Simulation summary

[HSE06] RhOF [Pmn21]: calculated band gap = 2.13 eV
[PET-MAD, harmonic, on a structure that the potential relaxed and DFT didn't] Sr2NiGa5Si [Pmma]: lowest optical phonon at Γ (negative if imaginary) by a learned potential = -122 cm⁻¹, highest phonon at Γ without the LO shift by a learned potential = 435 cm⁻¹, lowest phonon among the waves that double the cell (negative if imaginary) by a learned potential = -122 cm⁻¹, most imaginary phonon (negative, or 0 if there is none) by a learned potential = -122 cm⁻¹, top of the phonon spectrum by a learned potential = 440 cm⁻¹
[r2SCAN] GdNbSiN4 [Pnma]: energy of formation = -1.28 eV/atom
[r2SCAN] ThPt3 [Pm-3m], (111) surface: work function = 4.12 eV